Computed values

When the reaction Mo(CH2CHCH2)Cp(CO)2* + H* → MoCp(CO)2* + CH3CHCH2* on Mo(321) is calculated with harmonic transition-state theory on rev-vdW-DF2 (remark: this method missed its lab check on barriers; the saddle is only one stage's, and another may be higher; a lower path, on which other bonds change too, may exist; the barrier may be far too high, as the path may not begin at the reactant's lowest pose; DFT didn't follow the whole path), the log10 of the forward reaction rate per site in s⁻¹ at unit coverages and 200 °C is -9.9, the log10 of the forward reaction rate per site in s⁻¹ at unit coverages and 300 °C is -5.8, the log10 of the forward reaction rate per site in s⁻¹ at unit coverages and 400 °C is -2.9 and the log10(k_rev/s⁻¹) at 300 °C, per site at unit coverages is -8.0.

We ran harmonic transition-state theory on rev-vdW-DF2 on the reaction Mo((CH3)3CN)(NH3)* → Mo((CH3)3CNH)(NH2)* on Mo/N-terminated β-Mo2N(001) (remark: this method missed its lab check on barriers) and found that its 200 °C forward rate constant, log10(k/s⁻¹) is 0.2, its 300 °C forward rate constant, log10(k/s⁻¹) is 2.3 and its 400 °C forward rate constant, log10(k/s⁻¹) is 3.9.